Calculated properties

GGA-PBEsol gives Sc2S3 [R-3] (compare: structure) a volume in PBEsol of 21.05 Å³ per atom and a formation energy in PBEsol of -1.952 eV per atom. Experimentally, Sc2S3 (Fddd) has a formation enthalpy of -1171.5 kJ/mol (298 K). r2SCAN meta-GGA predicts that the Ti-Re-Fe compound Ti8ReFe7 [Pm-3m] has a shear modulus of 113 GPa and a Young's modulus of 287 GPa. r²SCAN+U gives the iron oxide Fe11O16 [P2/m] a largest atomic moment of 3.97 μB, a magnetisation of 0.56 T and a lead of parallel spins over the best other order of -249 meV per magnetic atom. a photovoltaic cell's simulation (drift-diffusion, with HSE06's gap and AMSET on r²SCAN's bands) predicts that chalcopyrite InAlAs2 [I-42d] (light: sun, lifetime: 1, gap: HSE06, bands: semilocal) has a cell efficiency in sunlight of 19.1 %, an open-circuit voltage in sunlight of 0.86 V, a short-circuit current per watt in sunlight of 278 mA/W and a fill factor in sunlight of 80 %.